[r2SCAN] monoclinic Cr₂Pu₅S₁₂ (No. 12): volume = 23 Å³ per atom
[r2SCAN] YAu2Zn3 (P6/mmm): volume = 18 Å³ per atom
[r2SCAN] tetragonal Np₃Si₂ (No. 127): volume = 24 Å³ per atom
[r2SCAN+rVV10] orthorhombic Y₄AlSe₃ (No. 65): volume = 25 Å³ per atom